Calculated properties

DFT-HSE06 gives PbAuF8 (P-1, triclinic) a net magnetic moment μ of 0.00 μ_B/atom.